clean Cu(111) surface after addition of 6.1 Br/nm², recoil ejection of CuBr from the surface, outward-normal kick to the whole CuBr group incl. shared ligands, 9 Cu-Cu and 2 Br-Cu bonds to the surface, Cu 2.03 Å below the highest atom, 0.66 nm² cell, 0 K, single trajectory at 6.232 eV recoil | r²SCAN molecular dynamics | restoring force on CuBr at 20.69 fs: 1.64 eV/Å | restoring force on CuBr at 36.86 fs: 1.49 eV/Å | restoring force on CuBr at 59.95 fs: 1.51 eV/Å | restoring force on CuBr at 81.25 fs: 1.31 eV/Å | restoring force on CuBr at 106.4 fs: 1.00 eV/Å | restoring force on CuBr at 131.56 fs: 0.85 eV/Å